{"compound": "Cu2PbSnTe4", "space_group": "I-4", "system": "+0.8% biaxial strain in the (100) plane", "method": "PBE+D3", "volume per atom [Å³ per atom]": 33.2}
{"compound": "zinc metastannate (ZnSnO3)", "space_group": "Pnma, #62", "method": "SevenNet-l3i5 (machine-learned potential)", "volume per atom [Å³ per atom]": 11.5}